Simulation summary

formula, symmetry, theory, remark, E_form [eV atom⁻¹]
Ti₂MoTe₆, "C2/m, No. 12", HSE06, doubtful: it includes the strain energy of another functional's geometry, -0.60
BaAg₂ZnSn, "Imm2, No. 44", PET-MAD-S 1.6 (machine-learned potential), -, -0.31
MnCo₈, "I4/mmm, No. 139", r2SCAN, -, -0.04
Sc₂Cu₂Sn, "P4/mbm, No. 127", TM, doubtful: the cell isn't fully relaxed, -0.48
Al₆N₂P₃As, "P3m1, No. 156", PBEsol, -, -0.55
ScMnSn, "Pnma, No. 62", HSE06, doubtful: it includes the strain energy of another functional's geometry, -0.40
Cd₄Hg₃S₆Se, "R3m, No. 160", HSE06, -, -0.52
La₂Rh₄FeP₃, "P-4m2, No. 115", HSE06, -, -1.19
NbPd₃Ge₂, "P6₃/mmc, No. 194", r2SCAN, -, -0.33
In₂MnZnF₆, "Fm-3m, No. 225", N12, doubtful: it includes the strain energy of another functional's geometry, -2.06
Cu₃I₂ClBr₆, "C2/m, No. 12", LDA, doubtful: it includes the strain energy of another functional's geometry, -0.42
Na₂Nb₂Se₃O, "P3m1, No. 156", PBEsol, -, -1.22